First-principles data

crystal; space group; theory; result
AlPdRhMn; I-4m2; r2SCAN + spin-orbit coupling; "Mn orbital moment for magnetization along the c axis 0.017 μB; orbital moment μL of Mn for spins parallel to the a axis 0.015 μB"
Pt6MnHf; P4/mmm; r2SCAN + spin-orbit coupling; "Mn orbital moment for magnetization along the c axis 0.029 μB; orbital moment μL of Mn for spins parallel to the a axis 0.027 μB"
RhMnP; Pnma; r2SCAN + spin-orbit coupling; "m_orb(Mn) for M ∥ b 0.014 μB; orbital moment μL of Mn for spins parallel to the a axis 0.018 μB; orbital moment μL of Rh for spins parallel to the a axis 0.011 μB"
MoLiCs2F6; Fm-3m; r2SCAN + spin-orbit coupling; "Mo orbital moment for magnetization along the c axis -0.067 μB; orbital moment μL of Mo for spins parallel to the a axis -0.067 μB"
AgPd6Fe2; C2/m; r2SCAN + spin-orbit coupling; "m_orb(Fe) for M ∥ b 0.053 μB; μ_orb of Fe (spins ∥ [−0.27 0 1]) 0.055 μB; μ_orb of Ag (spins ∥ [−0.27 0 1]) 0.002 μB"
VCr2B6; P6/mmm; r2SCAN + spin-orbit coupling; Cr orbital moment for magnetization along the c axis -0.010 μB
Mn2SrB6; Immm; r2SCAN + spin-orbit coupling; "m_orb(Mn) for M ∥ b 0.010 μB; Mn orbital moment for magnetization along the c axis -0.003 μB"
MnCrS4; P2/m; r2SCAN + spin-orbit coupling; "m_orb(Mn) for M ∥ b 0.003 μB; m_orb(Cr) for M ∥ b -0.019 μB; μ_orb of Mn (spins ∥ [1 0 −0.12]) 0.002 μB; μ_orb of Cr (spins ∥ [1 0 −0.12]) -0.017 μB"
MnSeS; C2/m; r2SCAN + spin-orbit coupling; "μ_orb of Se (spins ∥ [0.38 0 1]) 0.013 μB; μ_orb of Se (spins ∥ [−0.71 0 1]) 0.013 μB"
Co6MoTa; P-6m2; r2SCAN + spin-orbit coupling; "orbital magnetic moment of tantalum with spins along [210] -0.002 μB; orbital magnetic moment of molybdenum with spins along [210] -0.004 μB"
PtIrRhNi; P4mm; r2SCAN + spin-orbit coupling; "Ni orbital moment for magnetization along the c axis 0.031 μB; orbital magnetic moment of nickel with spins along [110] 0.013 μB; orbital magnetic moment of rhodium with spins along [110] 0.020 μB"
ZrCr2Al4; I4/mmm; r2SCAN + spin-orbit coupling; "Cr orbital moment for magnetization along the c axis -0.001 μB; orbital moment μL of Cr for spins parallel to the a axis -0.007 μB"
MgMnFe2C; P4/mmm; r2SCAN + spin-orbit coupling; "μ_orb of Mn (spins ∥ [0.92 −0.92 1]) 0.013 μB; μ_orb of Fe (spins ∥ [0.92 −0.92 1]) 0.056 μB; μ_orb of C (spins ∥ [0.92 −0.92 1]) -0.003 μB; orbital magnetic moment of manganese with spins along [110] 0.018 μB; orbital magnetic moment of iron with spins along [110] 0.053 μB; orbital magnetic moment of carbon with spins along [110] -0.003 μB"
GaMnCr2; Imm2; r2SCAN + spin-orbit coupling; "orbital moment μL of Mn for spins parallel to the a axis 0.010 μB; m_orb(Mn) for M ∥ b 0.010 μB"
Nb5Cr4Fe; P4/mmm; r2SCAN + spin-orbit coupling; orbital moment μL of Fe for spins parallel to the a axis 0.025 μB
SnTiCrO6; P42nm; r2SCAN + spin-orbit coupling; orbital moment μL of Cr for spins parallel to the a axis -0.029 μB
IrCo3; Pnma; r2SCAN + spin-orbit coupling; "m_orb(Ir) for M ∥ b 0.036 μB; Ir orbital moment for magnetization along the c axis 0.089 μB"
RuZnLiNa3O6; C2; r2SCAN + spin-orbit coupling; "μ_orb of Zn (spins ∥ [−0.62 0 1]) 0.004 μB; μ_orb of Ru (spins ∥ [−0.62 0 1]) -0.058 μB; μ_orb of Zn (spins ∥ [1 0 0.73]) 0.001 μB; μ_orb of Ru (spins ∥ [1 0 0.73]) -0.035 μB"
NbCoAu; I4mm; r2SCAN + spin-orbit coupling; "μ_orb of Nb (spins ∥ [0 0.12 1]) 0.001 μB; μ_orb of Co (spins ∥ [0 0.12 1]) 0.079 μB; μ_orb of Nb (spins ∥ [0 1 −0.02]) 0.004 μB; μ_orb of Co (spins ∥ [0 1 −0.02]) 0.054 μB"
VB2F8; C2/c; r2SCAN + spin-orbit coupling; μ_orb of V (spins ∥ [1 0 0.87]) -0.028 μB
Mo2GdTlO8; P-3m1; r2SCAN + spin-orbit coupling; "Gd orbital moment for magnetization along the c axis 0.015 μB; orbital moment μL of Gd for spins parallel to the a axis 0.016 μB"
Sn2Mn2Sc; I4/mmm; r2SCAN + spin-orbit coupling; "Mn orbital moment for magnetization along the c axis 0.015 μB; Sn orbital moment for magnetization along the c axis 0.003 μB; orbital moment μL of Sc for spins parallel to the a axis -0.011 μB; orbital moment μL of Mn for spins parallel to the a axis 0.019 μB; orbital moment μL of Sn for spins parallel to the a axis 0.002 μB"
Ga2Cr3TaC2; P3m1; r2SCAN + spin-orbit coupling; "Ta orbital moment for magnetization along the c axis -0.006 μB; orbital moment μL of Ta for spins parallel to the a axis -0.026 μB"
Al2Mn; Pnma; r2SCAN + spin-orbit coupling; "orbital moment μL of Mn for spins parallel to the a axis 0.021 μB; m_orb(Mn) for M ∥ b 0.020 μB"
Pt3Pd3Mn2; Pmmm; r2SCAN + spin-orbit coupling; "Mn orbital moment for magnetization along the c axis 0.021 μB; orbital moment μL of Mn for spins parallel to the a axis 0.026 μB"
GaRh5Fe2; Pbam; r2SCAN + spin-orbit coupling; "orbital moment μL of Fe for spins parallel to the a axis 0.060 μB; m_orb(Fe) for M ∥ b 0.060 μB"
Pd14NiCr; Amm2; r2SCAN + spin-orbit coupling; "Cr orbital moment for magnetization along the c axis 0.037 μB; Ni orbital moment for magnetization along the c axis 0.075 μB; m_orb(Cr) for M ∥ b 0.047 μB; m_orb(Ni) for M ∥ b 0.079 μB"
Pt2VTa; Cmmm; r2SCAN + spin-orbit coupling; "μ_orb of V (spins ∥ [1 −0.03 0]) 0.020 μB; μ_orb of V (spins ∥ [0.07 1 0]) -0.025 μB"
MoCrAl; I4mm; r2SCAN + spin-orbit coupling; "Mo orbital moment for magnetization along the c axis 0.002 μB; orbital moment μL of Mo for spins parallel to the a axis 0.005 μB; orbital moment μL of Cr for spins parallel to the a axis -0.003 μB"
Zr2MnRh; P4/mmm; r2SCAN + spin-orbit coupling; "Zr orbital moment for magnetization along the c axis -0.022 μB; Mn orbital moment for magnetization along the c axis 0.004 μB; orbital moment μL of Zr for spins parallel to the a axis -0.018 μB; orbital moment μL of Mn for spins parallel to the a axis -0.002 μB; orbital moment μL of Rh for spins parallel to the a axis 0.026 μB"
Pd2Ni5Co2; C2/m; r2SCAN + spin-orbit coupling; "orbital magnetic moment of cobalt with spins along [201] 0.089 μB; orbital magnetic moment of palladium with spins along [201] 0.022 μB; m_orb(Pd) for M ∥ b 0.026 μB"
AlMn3Ta2; P63/mmc; r2SCAN + spin-orbit coupling; "Ta orbital moment for magnetization along the c axis -0.009 μB; Mn orbital moment for magnetization along the c axis -0.009 μB; orbital magnetic moment of manganese with spins along [1 −1 0] 0.011 μB"